Pd4Si [#65] by DFT-HSE06 → D(E) averaged from about 0.2 eV below to about 0.2 eV above E_F 0.285 states/eV per atom
Pd5Ni [#123] by DFT-HSE06 → D(E) averaged from about 0.2 eV below to about 0.2 eV above E_F 0.467 states/eV per atom, spin polarisation in the vicinity of the Fermi level -62.23 %, max. atomic spin moment m_s 1.395 μ_B
Zr3MoPt2Si3 [Amm2] by DFT-HSE06 → D(E) averaged from about 0.2 eV below to about 0.2 eV above E_F 0.119 states/eV per atom
γ-CuTi-type TiAg by HISS → D(E) averaged from about 0.2 eV below to about 0.2 eV above E_F 0.291 states/eV per atom
MgNi3S4 [P-43m], +1.5% shear strain between [001] and [110] by DFT-r2SCAN → D(E) averaged from about 0.2 eV below to about 0.2 eV above E_F 0.788 states/eV per atom, ΔE vs. the undeformed cell 0.286 meV atom⁻¹, shear stress σ_s 0.346 GPa
VSn [R-3m] by DFT-r2SCAN → D(E) averaged from about 0.2 eV below to about 0.2 eV above E_F 1.004 states/eV per atom, average Fermi velocity 3.484 10⁵ m/s, orientationally averaged unscreened plasma frequency 4.675 eV, in-plane Drude plasma frequency 4.507 eV, Drude plasma energy ħω_p along the c axis 4.994 eV, ρ × λ (directional average) 10.02 10⁻¹⁶ Ω m²
Nb3Au [Pm-3n], +3% biaxial strain in the (111) plane by WC → D(E) averaged from about 0.2 eV below to about 0.2 eV above E_F 1.387 states/eV per atom, ΔE vs. the undeformed cell 19.42 meV atom⁻¹, mean in-plane normal stress in the tension-positive convention 5.954 GPa
BaCaIr2Ge6 [#38], pressure: 9 GPa by r2SCAN+SOC → D(E) averaged from about 0.2 eV below to about 0.2 eV above E_F 0.344 states/eV per atom
1T-MnSe2 [P-3m1] by rVV10 → D(E) averaged from about 0.2 eV below to about 0.2 eV above E_F 0.534 states/eV per atom, average Fermi velocity 2.653 10⁵ m/s, spin polarisation in the vicinity of the Fermi level -21.55 %, max. atomic spin moment m_s 2.963 μ_B [experiment: MnSe2 (cubic, Pa-3): ordered moment 5 μB (for Mn, 4.2 K)]
Hf3TiC2Ge2 [#156] by vdW-DF2 (remark: doubtful) → D(E) averaged from about 0.2 eV below to about 0.2 eV above E_F 0.433 states/eV per atom
Sn4MgS5 [#166] by optB86b-vdW → D(E) averaged from about 0.2 eV below to about 0.2 eV above E_F 0.033 states/eV per atom
Ag2LaCu [#216] by LAK → D(E) averaged from about 0.2 eV below to about 0.2 eV above E_F 0.640 states/eV per atom, average Fermi velocity 4.410 10⁵ m/s